Calculated properties

harmonic transition-state theory on optB88-vdW//rev-vdW-DF2 run on the reaction Ni(acac)2* + H* → Ni(acac)* + Hacac* on Ni/Si-terminated NiSi(111), Hacac: acetylacetone (enol), acac: acetylacetonate (remark: the same calculation in rev-vdW-DF2 missed its lab check on barriers; only an estimate, as no saddle converged) finished: log10 of the backward rate constant in s⁻¹ (300 °C, per site at unit coverages) = -4.6
harmonic transition-state theory on rev-vdW-DF2 run on dissociation of adsorbed CH3OH into CH2OH* and H* on Al-terminated Al3Ta(110) (remark: this method missed its lab check on barriers; a lower minimum than the products' lies just after the saddle) finished: log10 of the backward rate constant in s⁻¹ (300 °C, per site at unit coverages) = 2.2